DFT (r2SCAN) predicts that Ca3ErPd4 (Im-3m) has a density ρ of 7.03 g/cc, an energy above the convex hull of competing phases of 27 meV per atom and a total DOS at the Fermi energy of 0.29 per eV per atom.

DFT (r2SCAN) gives CdZn4Se4S (I-4) a density ρ of 5.19 g/cc, an energy above the convex hull of competing phases of 14 meV per atom and an atomisation energy per atom of 2.85 eV/atom.

r2SCAN+rVV10 gives Ba2HgS3 (Pnma) a density ρ of 5.67 g/cc, an energy above the convex hull of competing phases of -7 meV per atom and an atomisation energy per atom of 4.16 eV/atom. In experiments on Ba2HgS3 (Pnma), the density is 5.59 g/cm³ (measured density).

r2SCAN+rVV10 predicts that pyrite FeS2 (Pa-3) has a density ρ of 5.10 g/cc, an energy above the convex hull of competing phases of 7 meV per atom and an atomisation energy per atom of 4.26 eV/atom. Experiment gives FeS2 (Pa-3) a density of 5.01 g/cm³ (pyrite, X-ray density) and a cohesive energy of 1152.1 kJ/mol, or 3.9802 eV per atom (298 K).

DFT (r2SCAN) gives Ce3SbSe2 (P-3m1) a density ρ of 6.52 g/cc, an energy above the convex hull of competing phases of 0 meV per atom and an atomisation energy per atom of 5.15 eV/atom.

r2SCAN+U gives Ni4Ta2O9 (P-3c1) a density ρ of 7.73 g/cc and an energy above the convex hull of competing phases of 17 meV per atom.

DFT (r2SCAN) predicts that Pt2Te2Se (R-3m) has a density ρ of 9.94 g/cc, an energy above the convex hull of competing phases of 23 meV per atom, an atomisation energy per atom of 4.09 eV/atom and a total DOS at the Fermi energy of 0.27 per eV per atom.

r2SCAN+rVV10 gives KNaSe (Pnma) a density ρ of 2.85 g/cc, an energy above the convex hull of competing phases of -44 meV per atom and an atomisation energy per atom of 2.90 eV/atom.

DFT (r2SCAN) gives Sc3MgAg4 (I4/mmm) (spin-paired calculation) a density ρ of 6.30 g/cc, an atomisation energy per atom of 3.41 eV/atom and a total DOS at the Fermi energy of 0.687 per eV per atom.

optB86b-vdW predicts that PbSe2 (P-3m1) has a density ρ of 7.68 g/cc, an energy above the convex hull of competing phases of 244 meV per atom and a total DOS at the Fermi energy of 0.72 per eV per atom.

r2SCAN+rVV10 predicts that Na8Au3 (R-3m) has a density ρ of 5.12 g/cc, an energy above the convex hull of competing phases of 53 meV per atom, an atomisation energy per atom of 2.00 eV/atom and a total DOS at the Fermi energy of 0.30 per eV per atom.

r2SCAN+rVV10 gives Sc2NiS (Cmcm) a density ρ of 4.41 g/cc, an energy above the convex hull of competing phases of 27 meV per atom, an atomisation energy per atom of 5.39 eV/atom and a total DOS at the Fermi energy of 0.78 per eV per atom.